Simulation summary

cubic VAu$_{7}$ (Fm$\bar{3}$m) / PET-OMat-S (machine-learned potential) / shear modulus (Hill average): 16.26 GPa / Young's modulus (Hill average): 46.85 GPa / elastic constant C11: 144.4 GPa / elastic constant C12: 125.0 GPa / elastic constant C44: 22.94 GPa / Poisson's ratio (Hill average): 0.441